Simulation summary

When TiNbS2Se2 (space group No. 187) (at 1.5 GPa) is calculated with WC, the electronic DOS in a window of about ±0.2 eV centered on the Fermi energy is 0.532 states/eV per atom.
We ran DFT (PBE) on rutile SnO2 (+1% biaxial strain in the (001) plane) (remark: doubtful) and found that its static relative permittivity is 13. In experiments on unstrained SnO2 (cassiterite, P42/mnm), the static permittivity is 14 (natural mineral grains).